DFT results

| compound | case | theory | remark | result |
|---|---|---|---|---|
| amorphous indium zinc oxide with an atomic In:Zn ratio of 2:1 | In atom (bonded to 6 O; 3.21 Å from the defect) at interstitial H (charge -1; as H on metal; nearest metals In at 1.9 Å, In at 2.0 Å, Zn at 2.9 Å, In at 3.1 Å and In at 3.1 Å) | HSE06 on r²SCAN geometries | such values missed their lab check, which had only other elements; a learned potential made the glass; usually not the lowest form at this charge | ¹¹⁵In nuclear quadrupole coupling constant (C_Q) -299 MHz |
| amorphous In<sub>2</sub>O<sub>3</sub> | In atom (neighbours O at 2.11, 2.21, 2.22, 2.23, 2.45 and 2.51 Å; H at 1.92 Å; nearest metal In at 3.33 Å; 1.92 Å from the defect) at an O vacancy with one H 3.8 Å away (charge -1; as H on metal; the missing O was bonded to 3 In; the metals nearest to the vacant site are In at 1.8 Å, In at 1.9 Å, In at 2.2 Å, In at 3.5 Å and In at 3.5 Å) | HSE06 on r²SCAN geometries | such values missed their lab check, which had only other elements; a learned potential made the glass; it may ionize in a larger cell; metals trap two of the electrons, and in HSE06 such forms are almost never as stable as charge +1 | ¹¹⁵In nuclear quadrupole coupling constant (C_Q) 221 MHz; electric-field-gradient (EFG) asymmetry η 0.46 |
| amorphous 3:1:1 indium-gallium-zinc oxide | In atom (bonded to 6 O; 2.81 Å from the defect) at interstitial H (charge +1; as a hydroxyl; nearest metals In at 2.6 Å, Ga at 2.7 Å, In at 2.7 Å, In at 2.8 Å and In at 2.8 Å) | r2SCAN meta-GGA | such values missed their lab check, which had only other elements; a learned potential made the glass | ¹¹⁵In nuclear quadrupole coupling constant (C_Q) -189 MHz; electric-field-gradient (EFG) asymmetry η 0.36 |
| amorphous 10:1:1 indium-gallium-zinc oxide | In atom (with a share of the trapped electrons; neighbours O at 2.10, 2.20, 2.24 and 2.26 Å; nearest metal In at 2.75 Å; 2.78 Å from the defect) at an O vacancy holding one H (charge -1; as H on metal; the missing O was bonded to 4 In; nearest metals In at 2.0 Å, In at 2.4 Å, Zn at 2.6 Å, In at 2.8 Å and In at 2.8 Å) | LAK on r²SCAN geometries | such values missed their lab check, which had only other elements; a learned potential made the glass; it may ionize in a larger cell; metals trap two of the electrons, and in HSE06 such forms are almost never as stable as charge +1; includes a lasting rearrangement of the glass | ¹¹⁵In nuclear quadrupole coupling constant (C_Q) -280 MHz; electric-field-gradient (EFG) asymmetry η 0.18 |
| amorphous indium zinc oxide with an atomic In:Zn ratio of 1:2 | In atom (bonded to 5 O; 3.23 Å from the defect) at interstitial H (charge +1; as a hydroxyl; nearest metals Zn at 2.3 Å, In at 2.7 Å, Zn at 2.8 Å, In at 2.9 Å and Zn at 3.0 Å) | LAK on r²SCAN geometries | such values missed their lab check, which had only other elements; a learned potential made the glass; includes a lasting rearrangement of the glass | ¹¹⁵In nuclear quadrupole coupling constant (C_Q) 226 MHz |
| amorphous In-Ga oxide (In:Ga = 1:1) | In atom (bonded to 5 O at 2.01 to 2.45 Å), defect-free, quenched sample 7 | HSE06 on r²SCAN geometries | such values missed their lab check, which had only other elements; a learned potential made the glass | ¹¹⁵In nuclear quadrupole coupling constant (C_Q) -296 MHz |
| amorphous indium gallium oxide with an atomic In:Ga ratio of 3:1 | In atom (bonded to 6 O; 3.67 Å from the defect) at an O vacancy with one H 3.6 Å away (charge -1; as H on metal; the missing O was bonded to 3 In and 1 Ga; the metals nearest to the vacant site are Ga at 1.3 Å, In at 1.7 Å, In at 2.6 Å, In at 2.6 Å and In at 3.7 Å) | LAK on r²SCAN geometries | such values missed their lab check, which had only other elements; a learned potential made the glass; metals trap two of the electrons, and in HSE06 such forms are almost never as stable as charge +1; the sign means little, as η is near 1 | ¹¹⁵In nuclear quadrupole coupling constant (C_Q) 151 MHz |
| amorphous 2:3:1 indium-gallium-zinc oxide | In atom (bonded to 6 O; 2.33 Å from the defect) at an O vacancy with one H 5.5 Å away (charge +1; as H on metal; the missing O was bonded to 1 In and 2 Ga; the metals nearest to the vacant site are Ga at 1.8 Å, Ga at 2.1 Å, In at 2.3 Å, Ga at 2.8 Å and Ga at 3.3 Å) | r2SCAN meta-GGA | such values missed their lab check, which had only other elements; a learned potential made the glass; the sign means little, as η is near 1 | ¹¹⁵In nuclear quadrupole coupling constant (C_Q) -254 MHz; electric-field-gradient (EFG) asymmetry η 0.97 |
| amorphous 5:1:3 indium-gallium-zinc oxide | In atom (bonded to 5 O; 3.34 Å from the defect) at an O vacancy (charge +2; the missing O was bonded to 3 In and 1 Zn; nearest metals Zn at 2.1 Å, In at 2.5 Å, In at 2.6 Å, In at 2.8 Å and Zn at 3.1 Å) | r2SCAN meta-GGA | such values missed their lab check, which had only other elements; a learned potential made the glass; includes a lasting rearrangement of the glass | ¹¹⁵In nuclear quadrupole coupling constant (C_Q) 161 MHz; electric-field-gradient (EFG) asymmetry η 0.62 |
| amorphous 4:1:1 indium-gallium-zinc oxide | In atom (bonded to 5 O at 2.00 to 2.33 Å), quenched structure 6, no defects | r2SCAN meta-GGA | such values missed their lab check, which had only other elements; a learned potential made the glass | ¹¹⁵In nuclear quadrupole coupling constant (C_Q) 269 MHz; electric-field-gradient (EFG) asymmetry η 0.33 |
| amorphous 3:1:2 indium-gallium-zinc oxide | In atom (bonded to 5 O; 2.84 Å from the defect) at interstitial H (charge -1; as H on metal; nearest metals Zn at 1.7 Å, In at 1.8 Å, In at 2.8 Å, In at 2.8 Å and Ga at 3.4 Å) | LAK on r²SCAN geometries | such values missed their lab check, which had only other elements; a learned potential made the glass; usually not the lowest form at this charge | ¹¹⁵In nuclear quadrupole coupling constant (C_Q) -335 MHz |
| amorphous indium gallium oxide with an atomic In:Ga ratio of 2:1 | In atom (bonded to 5 O and 1 H; to 6 O without the defect; 2.02 Å from the defect) at an O vacancy holding one H (charge +1; as H on metal; the missing O was bonded to 3 In and 1 Ga; nearest metals In at 2.2 Å, In at 2.2 Å, In at 2.2 Å, Ga at 2.3 Å and Ga at 4.0 Å) | HSE06 on r²SCAN geometries | such values missed their lab check, which had only other elements; a learned potential made the glass | ¹¹⁵In nuclear quadrupole coupling constant (C_Q) 148 MHz |
| amorphous In-Zn oxide (In:Zn = 1:3) | In atom (bonded to 6 O; to 5 O without the defect; 3.53 Å from the defect) at an O vacancy (charge 0; the missing O was bonded to 3 In and 1 Zn; nearest metals In at 1.8 Å, In at 2.0 Å, Zn at 2.5 Å, In at 2.7 Å and In at 3.5 Å) | HSE06 on r²SCAN geometries | such values missed their lab check, which had only other elements; a learned potential made the glass; it may ionize in a larger cell | ¹¹⁵In nuclear quadrupole coupling constant (C_Q) -227 MHz |
| amorphous indium gallium oxide with an atomic In:Ga ratio of 1:5 | In atom (bonded to 5 O; 3.75 Å from the defect) at an O vacancy (charge +2; the missing O was bonded to 3 Ga; nearest metals Ga at 2.1 Å, Ga at 2.5 Å, Ga at 2.8 Å, Ga at 3.1 Å and Ga at 3.2 Å) | HSE06 on r²SCAN geometries | such values missed their lab check, which had only other elements; a learned potential made the glass | ¹¹⁵In nuclear quadrupole coupling constant (C_Q) -282 MHz |
| amorphous 2:2:1 indium-gallium-zinc oxide | In atom (bonded to 6 O; 2.71 Å from the defect) at interstitial H (charge +1; as a hydroxyl; nearest metals In at 2.7 Å, Zn at 2.9 Å, In at 3.0 Å, Zn at 3.0 Å and In at 3.0 Å) | r2SCAN meta-GGA | such values missed their lab check, which had only other elements; a learned potential made the glass; includes a lasting rearrangement of the glass | ¹¹⁵In nuclear quadrupole coupling constant (C_Q) -220 MHz; electric-field-gradient (EFG) asymmetry η 0.36 |
| amorphous In-Ga oxide (In:Ga = 1:2) | In atom (bonded to 5 O at 2.05 to 2.32 Å), defect-free, quenched sample 5 | HSE06 on r²SCAN geometries | such values missed their lab check, which had only other elements; a learned potential made the glass | ¹¹⁵In nuclear quadrupole coupling constant (C_Q) -302 MHz |
| amorphous 2:1:2 indium-gallium-zinc oxide | In atom (bonded to 5 O; 3.11 Å from the defect) at an O vacancy holding one H (charge +1; as H on metal; the missing O was bonded to 2 Ga and 1 Zn; nearest metals Ga at 1.7 Å, Zn at 2.1 Å, Ga at 2.8 Å, Zn at 2.9 Å and In at 3.4 Å) | LAK on r²SCAN geometries | such values missed their lab check, which had only other elements; a learned potential made the glass; includes a lasting rearrangement of the glass | ¹¹⁵In nuclear quadrupole coupling constant (C_Q) -137 MHz |
| amorphous indium zinc oxide with an atomic In:Zn ratio of 1:5 | In atom (with a share of the trapped electrons; neighbours O at 2.15, 2.22, 2.25 and 2.49 Å; nearest metal Zn at 2.61 Å; 2.44 Å from the defect) at an O vacancy holding one H (charge -1; as H on metal; the missing O was bonded to 2 In and 2 Zn; nearest metals Zn at 1.8 Å, In at 2.3 Å, In at 2.4 Å, Zn at 2.7 Å and Zn at 3.6 Å) | LAK on r²SCAN geometries | such values missed their lab check, which had only other elements; a learned potential made the glass; it may ionize in a larger cell; metals trap two of the electrons, and in HSE06 such forms are almost never as stable as charge +1 | ¹¹⁵In nuclear quadrupole coupling constant (C_Q) -339 MHz; electric-field-gradient (EFG) asymmetry η 0.59 |
| amorphous 3:2:1 indium-gallium-zinc oxide | In atom (bonded to 6 O; 3.54 Å from the defect) at an O vacancy holding one H (charge +1; as H on metal; the missing O was bonded to 2 In and 2 Ga; nearest metals Ga at 1.8 Å, Ga at 2.1 Å, In at 2.5 Å, In at 2.6 Å and In at 3.6 Å) | HSE06 on r²SCAN geometries | such values missed their lab check, which had only other elements; a learned potential made the glass | ¹¹⁵In nuclear quadrupole coupling constant (C_Q) 167 MHz |
| amorphous indium zinc oxide with an atomic In:Zn ratio of 5:1 | In atom (bonded to 6 O at 2.09 to 2.26 Å), quenched structure 3, no defects | r2SCAN meta-GGA | such values missed their lab check, which had only other elements; a learned potential made the glass | ¹¹⁵In nuclear quadrupole coupling constant (C_Q) -227 MHz; electric-field-gradient (EFG) asymmetry η 0.23 |
| a-InGaZnO<sub>4</sub> (cooling rate 3 K/ps) | In atom (bonded to 5 O; 3.90 Å from the defect) at an O vacancy with one H 2.1 Å away (charge -1; as H on metal; the missing O was bonded to 2 In, 1 Ga and 1 Zn; the metals nearest to the vacant site are In at 1.3 Å, In at 2.1 Å, Ga at 2.3 Å, Zn at 2.7 Å and Ga at 3.4 Å) | r2SCAN meta-GGA | such values missed their lab check, which had only other elements; a learned potential made the glass; metals trap two of the electrons, and in HSE06 such forms are almost never as stable as charge +1 | ¹¹⁵In nuclear quadrupole coupling constant (C_Q) -241 MHz; electric-field-gradient (EFG) asymmetry η 0.80 |
| amorphous 5:1:6 indium-gallium-zinc oxide | In atom (bonded to 6 O; 2.82 Å from the defect) at interstitial H (charge +1; as a hydroxyl; nearest metals Zn at 2.2 Å, In at 2.5 Å, Zn at 2.5 Å, In at 2.5 Å and In at 2.6 Å) | HSE06 on r²SCAN geometries | such values missed their lab check, which had only other elements; a learned potential made the glass | ¹¹⁵In nuclear quadrupole coupling constant (C_Q) -128 MHz |
| amorphous In-Ga-Zn oxide (In:Ga:Zn = 1:1:2) | In atom (bonded to 5 O; to 6 O without the defect; 2.62 Å from the defect) at two interstitial H from a split H2 (charge 0; as one H on metal and a hydroxyl; the metals nearest to either H are Zn at 1.6 Å, Zn at 2.5 Å, In at 2.6 Å, In at 2.6 Å and In at 2.8 Å) | HSE06 on r²SCAN geometries | such values missed their lab check, which had only other elements; a learned potential made the glass | ¹¹⁵In nuclear quadrupole coupling constant (C_Q) -185 MHz |